DFT results

C_O with added H near the a-HfO2/a-In3GaZn2O8 interface, 0.5 Å from interface 1 on the amorphous In3GaZn2O8 side by r2SCAN meta-GGA (remark: one site in one model; one charge is only metastable; the glass itself may hold the carrier; the same calculation in HSE06 missed its lab check) => transition level above valence band of amorphous In3GaZn2O8 (+2/+1) 1.27 eV, transition level above valence band of amorphous In3GaZn2O8 (+1/0) 1.22 eV
near-interfacial V_O defect with one S atom added, a-SiO2 on a-InGaZnO4, 1.3 Å from interface 1 on the amorphous InGaZnO4 side by HSE06 hybrid DFT (remark: one site in one model; the passivant doesn't stay bonded at the defect; its depth differs with its charge) => net spin moment (charge state +6) 0.00 μB, length of the S atom's shortest bond, to O (charge state +6) 1.507 Å, intrinsic atomic orbital (IAO) charge of the S atom (charge state +6) 1.77 e
Ir(111) (clean), band of the Al-Cl stretch of Cl bonded to Al and Ir (one mode per cell) at the reacting site after the step AlCl3 → AlCl2* + Cl*, 1.0 nm² surface cell by rev-vdW-DF2 (remark: not checked against measurements; the product may have lower forms) => infrared intensity (per cell, field normal to the surface) 5.9 km/mol
monoclinic ZrO2 (P21/c), C on O's site next to Sr on Zr's site, charge +1, spin 1/2, on the O site with 3 Zr at a mean 2.09 Å, about C1 symmetry, nucleus: Zr with 6 O at 2.00 to 2.30 Å and 1 C at 2.43 Å, 2.43 Å from the atom with the most spin by HSE06 hybrid DFT (remark: this charge is never the stable one; the isotropic part lacks core polarization) => axial ⁹¹Zr hyperfine coupling b (A∥ = a + 2b) -5.66 MHz
3C-SiC (F-43m), Al on Si's site next to C on Si's site, in its lowest form at each charge by DD-r²SCAN (remark: not checked against measurements) => relaxation volume (charge +1, Fermi level at the valence band top) -2.7 Å³, relaxation volume (charge +1, Fermi level at the conduction band bottom) -3.0 Å³, slope of the formation energy with tensile biaxial strain in the (001) plane (charge +1, Fermi level at the valence band top, minimum over orientations) 47 meV/%, slope of the formation energy with tensile biaxial strain in the (001) plane (charge +1, Fermi level at the valence band top, maximum over orientations) 63 meV/%, slope of the formation energy with tensile strain under uniaxial stress along [110] (charge +1, Fermi level at the valence band top, minimum over orientations) -8 meV/%, slope of the formation energy with tensile strain under uniaxial stress along [110] (charge +1, Fermi level at the valence band top, maximum over orientations) 58 meV/%
HfO2 (Pca21), Si on Hf's site next to Y on Hf's site, charge 0, spin 1/2, about C1 symmetry, nucleus: O with 2 Hf at 1.99 to 2.05 Å and 1 O at 2.19 Å, with the most spin by HSE06 hybrid DFT (remark: a lower, rearranged state exists; the electron may be partly the host's own) => principal ¹⁷O hyperfine value (smallest in size) 50.5 MHz, principal ¹⁷O hyperfine value (middle in size) 52.4 MHz, principal ¹⁷O hyperfine value (largest in size) -240 MHz, core-polarization part of the isotropic ¹⁷O hyperfine coupling 83.5 MHz
gas-phase dissociation LaCp2H⁻ → LaCp2 + H⁻ by ωB97M-V//ωB97X-D3(BJ) (remark: not checked against measurements) => dissociation energy at 0 K 2.64 eV
reaction Ni(CH2CHCH2)2* → Ni(CH2CHCH2)* + CH2CHCH2* on Ni-terminated δ-Ni2Si(100) (axes b < a < c) precovered with 4.8 I per nm², supercell area of 1.05 nm² by optB88-vdW//rev-vdW-DF2 (remark: the same calculation in rev-vdW-DF2 missed its lab check on clean surfaces' barriers; close to its periodic image, so may depend on the cell's size; the layer rearranges into a higher form than its reference, and a lower one may exist) => activation barrier from the adsorbed reactant 0.55 eV